Calculated properties

Q: What does r2SCAN meta-GGA give for the (110) face of Rh5CoAl4 intermetallic (P4/mmm, No. 123) (slab thickness = 4.2 Å)?
A: The calculated Eg is 0.00 eV.